## Mg2Cd2TeSe3 (C2)
r2SCAN and r2SCAN+rVV10 results
static relative permittivity: 8.3

## Fe(H2PO2)3 (R-3)
r2SCAN+rVV10 and HSE06 results
static relative permittivity: 6.0